Simulation summary

With PBEsol on r2SCAN+rVV10 geometries, we obtain for an unsupported 6-cation-layer ZrO2 (101) slab cleaved from the tetragonal P42/nmc phase (indexed on a 3.6 × 3.6 × 5.2 Å cell, with 2 H2O taken up on each face, doped with 1 Al for Zr and 1 interstitial H per 45 Å² cell, dopants in the outermost cation layer) (remark: the same calculation in r2SCAN+rVV10 missed its lab check; the doped film is only metastable with the dopants in the middle) a segregation energy relative to the film center (negative = favorable) of -1.681 eV per Al. Calculations on a free-standing (101) film of 6 cation layers cut from anatase (I41/amd) TiO2 (2×1 cell, bare, doped with 1 Al for Ti and 1 interstitial H per 39 Å² cell, dopants in the outermost cation layer) with r2SCAN on r2SCAN+rVV10 geometries (remark: the same calculation in r2SCAN+rVV10 missed its lab check) yield a segregation energy relative to the film center (negative = favorable) of -0.409 eV per Al. With PBEsol on r2SCAN+rVV10 geometries, we obtain for a P-3m1 hexagonal La2O3 (0001) film, free-standing, 6 cation layers (1 substitutional Al on La sites per 53 Å² cell, cation layer 2, no adsorbates, 2×2 in-plane supercell, hkl relative to a 3.9 Å × 3.9 Å × 6.1 Å cell) (remark: the same calculation in r2SCAN+rVV10 missed its lab check) a segregation energy relative to the film center (negative = favorable) of -0.187 eV per Al.